Computed values

Within PBEsol on HSE06 geometries, Co on Ge's site in diamond-cubic Ge in Fd-3m (at the measured lattice, charge 0, spin 1/2, about C3v symmetry, nucleus: Ge with 4 Ge at 2.45 to 2.47 Å, 3.97 Å from the atom with the most spin, mean of 6 alike) (remark: another electronic state than HSE06's; may be spin-contaminated) is found to have a ∫(ρ↑ − ρ↓) dV over the atom's Voronoi cell of -0.006 electrons.
F on O's site next to W on Hf's site in HfZrO4 in Pc (polar orthorhombic phase, Hf and Zr in alternate (001) planes, charge +1, spin 1, on the O site with 2 Hf and 1 Zr at a mean 2.11 Å, about C1 symmetry, nucleus: W with 6 O at 2.02 to 2.22 Å and 1 F at 2.14 Å, part of the defect and with the most spin) was studied in HSE06, where its ∫(ρ↑ − ρ↓) dV over the atom's Voronoi cell equals 1.530 electrons, its s-orbital spin population in the atom's PAW sphere equals 0.069 electrons, its atomic p spin population ρ<sub>p</sub> (PAW sphere) equals 0.006 electrons, its integrated d spin density inside the atomic PAW sphere equals 1.466 electrons and its atomic f spin population ρ<sub>f</sub> (PAW sphere) equals 0.001 electrons.
Within PBEsol on HSE06 geometries, Ge on Y's site next to Ge on Y's site in cubic Y2O3 in Ia-3 (charge +1, spin 1/2, on the Y site with 6 O at a mean 2.28 Å and the Y site with 6 O at a mean 2.28 Å, about C1 symmetry, nucleus: Ge with 3 O at 1.82 to 1.89 Å, part of the defect and with the most spin) (remark: this charge is never the stable one) is found to have a ∫(ρ↑ − ρ↓) dV over the atom's Voronoi cell of 0.437 electrons.
Within r2SCAN on HSE06 geometries, a nearest-neighbor N<sub>i</sub>–Mn<sub>Ga</sub> pair in gallium nitride (charge 0, spin 5/2, about C1 symmetry, nucleus: Mn with 5 N at 1.89 to 2.07 Å, part of the defect and with the most spin) (remark: a state with opposed spins is lower; not HSE06's ground state) is found to have a ∫(ρ↑ − ρ↓) dV over the atom's Voronoi cell of 3.760 electrons.
Co<sub>Ti</sub> in anatase (titanium dioxide) (charge +2, spin 3/2, about C1 symmetry, nucleus: O with 3 Ti at 1.91 to 2.00 Å, 4.21 Å from the atom with the most spin, mean of 2 alike) was studied in r2SCAN on HSE06 geometries (remark: a lower, rearranged state exists), where its ∫(ρ↑ − ρ↓) dV over the atom's Voronoi cell equals 0.035 electrons.
C on N's site next to P on Si's site in Si2N2O in Cmc21 (charge -1, spin 1/2, about C1 symmetry, nucleus: Si with 1 O at 1.63 Å and 3 N at 1.71 to 1.74 Å, 3.0 Å from the atom with the most spin) was studied in HSE06 (remark: this charge is never the stable one), where its ∫(ρ↑ − ρ↓) dV over the atom's Voronoi cell equals 0.012 electrons, its s-orbital spin population in the atom's PAW sphere equals 0.003 electrons, its atomic p spin population ρ<sub>p</sub> (PAW sphere) equals 0.005 electrons and its integrated d spin density inside the atomic PAW sphere equals 0.001 electrons.
Within HSE06, Sc<sub>Zr</sub> in monoclinic zirconium dioxide (charge +1, spin 1, about C1 symmetry, nucleus: Sc with 7 O at 2.10 to 2.22 Å, part of the defect, 2.16 Å from the atom with the most spin) (remark: a lower, rearranged state exists) is found to have a ∫(ρ↑ − ρ↓) dV over the atom's Voronoi cell of -0.015 electrons, a s-orbital spin population in the atom's PAW sphere of -0.002 electrons, an atomic p spin population ρ<sub>p</sub> (PAW sphere) of -0.003 electrons and an integrated d spin density inside the atomic PAW sphere of -0.016 electrons.
A nearest-neighbor Ti<sub>Hf</sub>–P<sub>Si</sub> pair in hafnium silicate in I4<sub>1</sub>/amd (charge -3, spin 1, about C1 symmetry, nucleus: P with 3 O at 1.56 to 1.60 Å and 1 Si at 2.33 Å, part of the defect, 2.88 Å from the atom with the most spin) was studied in PBEsol on HSE06 geometries, where its ∫(ρ↑ − ρ↓) dV over the atom's Voronoi cell equals 0.018 electrons.
A nearest-neighbor Li<sub>Ga</sub>–F<sub>O</sub> pair in beta-gallium(III) oxide (charge 0, spin 1/2, on the Ga site with 4 O at a mean 1.84 Å and the O site with 3 Ga at a mean 1.91 Å, about C1 symmetry, nucleus: Ga with 4 O at 1.82 to 1.89 Å, 1.89 Å from the atom with the most spin) was studied in HSE06, where its ∫(ρ↑ − ρ↓) dV over the atom's Voronoi cell equals -0.006 electrons, its s-orbital spin population in the atom's PAW sphere equals -0.005 electrons, its atomic p spin population ρ<sub>p</sub> (PAW sphere) equals -0.010 electrons and its integrated d spin density inside the atomic PAW sphere equals 0.005 electrons.
Within r2SCAN on HSE06 geometries, a nearest-neighbor Ti<sub>Si</sub>–Si<sub>C</sub> pair in 4H-silicon carbide in P6<sub>3</sub>mc (4H polytype, charge -1, spin 1/2, on the quasi-cubic site of C and the quasi-cubic site of Si, about Cs symmetry, nucleus: Si with 3 C at 1.88 to 1.89 Å and 1 Si at 2.17 Å, 3.82 Å from the atom with the most spin, mean of 2 alike) (remark: a mean over unlike nuclei or directions) is found to have a ∫(ρ↑ − ρ↓) dV over the atom's Voronoi cell of 0.009 electrons.
Within HSE06, a nearest-neighbor N<sub>O</sub>–La<sub>Zr</sub> pair in zircon-type ZrSiO<sub>4</sub> (charge +1, spin 1/2, about C1 symmetry, nucleus: Si with 3 O at 1.59 to 1.60 Å and 1 N at 1.81 Å, 1.81 Å from the atom with the most spin) (remark: a lower, rearranged state exists) is found to have a ∫(ρ↑ − ρ↓) dV over the atom's Voronoi cell of 0.004 electrons, a s-orbital spin population in the atom's PAW sphere of -0.001 electrons, an atomic p spin population ρ<sub>p</sub> (PAW sphere) of 0.001 electrons and an integrated d spin density inside the atomic PAW sphere of 0.005 electrons.
Within r2SCAN on HSE06 geometries, a nearest-neighbor La<sub>Hf</sub>–La<sub>Hf</sub> pair in hafnia in Pca2<sub>1</sub> (charge -1, spin 1/2, about C1 symmetry, nucleus: Hf with 7 O at 2.03 to 2.23 Å, 2.23 Å from the atom with the most spin) (remark: this charge is never the stable one; the defect's images may have set the spin's place; the electron may be partly the host's own) is found to have a ∫(ρ↑ − ρ↓) dV over the atom's Voronoi cell of -0.004 electrons.
Within HSE06, Se on Si's site next to Te on Si's site in diamond cubic Si in Fd-3m (charge +1, spin 1/2, about C3v symmetry, nucleus: Si with 3 Si at 2.33 to 2.34 Å and 1 Se at 2.41 Å, with the most spin, mean of 3 alike) (remark: probably depends on the cell's size; sensitive to the k-mesh) is found to have a ∫(ρ↑ − ρ↓) dV over the atom's Voronoi cell of 0.098 electrons, a s-orbital spin population in the atom's PAW sphere of 0.003 electrons and an atomic p spin population ρ<sub>p</sub> (PAW sphere) of 0.033 electrons.
Within DD-PBE0 on HSE06 geometries, a nearest-neighbor Sb<sub>Sn</sub>–In<sub>Sn</sub> pair in tetragonal rutile tin dioxide (charge +1, spin 1/2, about Cs symmetry, nucleus: Sn with 6 O at 2.05 to 2.08 Å, 4.77 Å from the atom with the most spin, mean of 2 alike) is found to have a ∫(ρ↑ − ρ↓) dV over the atom's Voronoi cell of 0.000 electrons.
Cd on Si's site in α-quartz SiO2 in P3221 (charge -1, spin 1/2, about C1 symmetry, nucleus: Si with 4 O at 1.57 to 1.64 Å, 4.13 Å from the atom with the most spin) was studied in HSE06, where its ∫(ρ↑ − ρ↓) dV over the atom's Voronoi cell equals 0.000 electrons and its integrated d spin density inside the atomic PAW sphere equals 0.001 electrons.
A nearest-neighbor O<sub>C</sub>–Al<sub>C</sub> pair in diamond (carbon) (charge 0, spin 1/2, about Cs symmetry, nucleus: C with 4 C at 1.53 to 1.55 Å, 2.32 Å from the atom with the most spin, mean of 2 alike) was studied in r2SCAN on HSE06 geometries, where its ∫(ρ↑ − ρ↓) dV over the atom's Voronoi cell equals 0.042 electrons.
Within r2SCAN on HSE06 geometries, W<sub>i</sub> in gallium arsenide (charge +1, spin 1/2, about C3v symmetry, nucleus: Ga with 4 As at 2.37 to 2.48 Å and 1 W at 2.74 Å, 2.74 Å from the atom with the most spin) is found to have a ∫(ρ↑ − ρ↓) dV over the atom's Voronoi cell of 0.015 electrons.
Mg on Al's site next to Ti on Al's site in wurtzite AlN in P63mc (charge +1, spin 1/2, about Cs symmetry, nucleus: Ti with 4 N at 1.88 to 1.93 Å, part of the defect, 4.99 Å from the atom with the most spin) was studied in r2SCAN on HSE06 geometries, where its ∫(ρ↑ − ρ↓) dV over the atom's Voronoi cell equals 0.002 electrons.
Within PBEsol on HSE06 geometries, a nearest-neighbor Zn<sub>Ga</sub>–O<sub>P</sub> pair in gallium phosphide (charge -1, spin 1/2, about Cs symmetry, nucleus: Ga with 3 P at 2.38 to 2.39 Å, with the most spin) (remark: this charge is never the stable one) is found to have a ∫(ρ↑ − ρ↓) dV over the atom's Voronoi cell of 0.306 electrons.
Within r2SCAN on HSE06 geometries, Zr on Al's site next to interstitial H in α-Al2O3 in R-3c (charge -2, spin 1, about C3 symmetry, nucleus: Zr with 1 H at 1.78 Å and 6 O at 2.15 to 2.26 Å, part of the defect and with the most spin) is found to have a ∫(ρ↑ − ρ↓) dV over the atom's Voronoi cell of 1.202 electrons.
Within HSE06, Pt on Zn's site in wurtzite ZnO in P63mc (charge -1, spin 1/2, about Cs symmetry, nucleus: Zn with 4 O at 1.98 to 1.99 Å, 2.85 Å from the atom with the most spin, mean of 2 alike) is found to have a ∫(ρ↑ − ρ↓) dV over the atom's Voronoi cell of 0.026 electrons, a s-orbital spin population in the atom's PAW sphere of -0.001 electrons and an integrated d spin density inside the atomic PAW sphere of 0.008 electrons.
A nearest-neighbor Mg<sub>Zn</sub>–Li<sub>Zn</sub> pair in IGZO in P2/m (Ga and Zn ordered in rows, charge 0, spin 1/2, about C1 symmetry, nucleus: Ga with 5 O at 1.87 to 2.11 Å, 1.91 Å from the atom with the most spin) was studied in DD-PBE0 on HSE06 geometries, where its ∫(ρ↑ − ρ↓) dV over the atom's Voronoi cell equals -0.011 electrons.
A nearest-neighbor Ti<sub>Mg</sub>–B<sub>Mg</sub> pair in magnesium oxide (charge -1, spin 1, about Cs symmetry, nucleus: B with 1 O at 1.35 Å, 1 Ti at 2.17 Å and 2 Mg at 2.51 Å, part of the defect, 2.17 Å from the atom with the most spin) was studied in HSE06, where its ∫(ρ↑ − ρ↓) dV over the atom's Voronoi cell equals 0.380 electrons, its s-orbital spin population in the atom's PAW sphere equals 0.044 electrons and its atomic p spin population ρ<sub>p</sub> (PAW sphere) equals 0.158 electrons.